Calculated properties

| Formula | Space group | Functional | Remark | Result |
|---|---|---|---|---|
| Cs4TlBr5 | I4 | DFT-PBEsol | doubtful | reciprocal of the direction-averaged inverse hole effective mass 2.005 mₑ |
| BeZn3Se3Te | R3m | PET-MAD-S 1.6 (machine-learned potential) | without LO-TO splitting | highest phonon wavenumber at q = 0 (without LO–TO splitting) 486 1/cm |
| K1 Li1 Se1 | P6̄m2 | DFT-HSE06 | - | theoretical smallest direct gap 3.272 eV |
| Al2 As3 Ga2 Sb1 | Pmm2 | PET-OMat-S (machine-learned potential) | - | min. optical phonon freq. at Γ (imag. as negative) 55.60 1/cm |